DFT results

According to HSEsol, Ti4S5TeSe2 (Cm) (in the Sn4S5TeSe2 lattice) (remark: doubtful: a control may not isolate what it is meant to, or may not be quite as described) has a calculated min. direct gap of 0.626 eV.